{"formula": "Ag₆LuO₈Cl", "sg": "Fm3̄m, No. 225", "xc": "r²SCAN", "⟨V_Bader⟩(Ag) [Å3]": 16.9, "⟨V_Bader⟩(Lu) [Å3]": 11.7, "⟨V_Bader⟩(Cl) [Å3]": 32.1, "⟨V_Bader⟩(O) [Å3]": 11.8}
{"formula": "CuCoTi", "sg": "Cmcm, No. 63", "xc": "r²SCAN", "⟨V_Bader⟩(Ti) [Å3]": 10.0, "⟨V_Bader⟩(Co) [Å3]": 14.9, "⟨V_Bader⟩(Cu) [Å3]": 12.9}
{"formula": "Cs5Ac2F12", "sg": "C2/m", "xc": "r²SCAN", "⟨V_Bader⟩(Cs) [Å3]": 36.6, "⟨V_Bader⟩(Ac) [Å3]": 20.6, "⟨V_Bader⟩(F) [Å3]": 17.4}
{"formula": "Sr2Ir2Cu", "sg": "Immm", "xc": "r²SCAN", "⟨V_Bader⟩(Sr) [Å3]": 18.9, "⟨V_Bader⟩(Ir) [Å3]": 27.5, "⟨V_Bader⟩(Cu) [Å3]": 18.8}
{"formula": "Al₆Au₂Pd", "sg": "Immm, No. 71", "xc": "r²SCAN", "⟨V_Bader⟩(Pd) [Å3]": 35.2, "⟨V_Bader⟩(Au) [Å3]": 37.5, "⟨V_Bader⟩(Al) [Å3]": 8.3}
{"formula": "Al2Sn2S5", "sg": "Pna21", "xc": "r²SCAN", "⟨V_Bader⟩(Al) [Å3]": 5.2, "⟨V_Bader⟩(Sn) [Å3]": 25.3, "⟨V_Bader⟩(S) [Å3]": 31.4}
{"formula": "Sn₂PtIr", "sg": "Pmma, No. 51", "xc": "r²SCAN", "⟨V_Bader⟩(Pt) [Å3]": 22.2, "⟨V_Bader⟩(Ir) [Å3]": 21.7, "⟨V_Bader⟩(Sn) [Å3]": 17.8}
{"formula": "Bi₃SbO₇", "sg": "P1̄, No. 2", "xc": "r²SCAN", "⟨V_Bader⟩(Bi) [Å3]": 19.1, "⟨V_Bader⟩(Sb) [Å3]": 9.1, "⟨V_Bader⟩(O) [Å3]": 14.1}
{"formula": "La7PCl12", "sg": "R-3", "xc": "r2SCAN+rVV10", "⟨V_Bader⟩(La) [Å3]": 23.3, "⟨V_Bader⟩(P) [Å3]": 29.9, "⟨V_Bader⟩(Cl) [Å3]": 34.7}
{"formula": "Al₂₀V₂Pr", "sg": "Fd3̄m, No. 227", "xc": "r²SCAN", "⟨V_Bader⟩(Pr) [Å3]": 20.2, "⟨V_Bader⟩(V) [Å3]": 14.8, "⟨V_Bader⟩(Al) [Å3]": 16.4}
{"formula": "LaY3Sc", "sg": "C2/c", "xc": "r²SCAN", "⟨V_Bader⟩(La) [Å3]": 37.9, "⟨V_Bader⟩(Y) [Å3]": 29.5, "⟨V_Bader⟩(Sc) [Å3]": 36.5}
{"formula": "RbYCdCl6", "sg": "P-31c", "xc": "r2SCAN+rVV10", "⟨V_Bader⟩(Rb) [Å3]": 29.1, "⟨V_Bader⟩(Y) [Å3]": 14.0, "⟨V_Bader⟩(Cd) [Å3]": 15.9, "⟨V_Bader⟩(Cl) [Å3]": 35.0}
{"formula": "Bi₂Zr₃Sb", "sg": "Cmcm, No. 63", "xc": "r2SCAN+rVV10", "⟨V_Bader⟩(Zr) [Å3]": 17.9, "⟨V_Bader⟩(Bi) [Å3]": 30.8, "⟨V_Bader⟩(Sb) [Å3]": 31.6}
{"formula": "Fe₁₂La₂P₇", "sg": "Pm, No. 6", "xc": "r²SCAN", "⟨V_Bader⟩(La) [Å3]": 18.6, "⟨V_Bader⟩(Fe) [Å3]": 11.1, "⟨V_Bader⟩(P) [Å3]": 16.6}
{"formula": "Mn₅CrTi₄", "sg": "P4/mmm, No. 123", "xc": "r²SCAN", "⟨V_Bader⟩(Ti) [Å3]": 10.7, "⟨V_Bader⟩(Cr) [Å3]": 13.4, "⟨V_Bader⟩(Mn) [Å3]": 16.7}
{"formula": "SrY2Si6", "sg": "P6/mmm", "xc": "r²SCAN", "⟨V_Bader⟩(Sr) [Å3]": 17.2, "⟨V_Bader⟩(Y) [Å3]": 16.2, "⟨V_Bader⟩(Si) [Å3]": 21.9}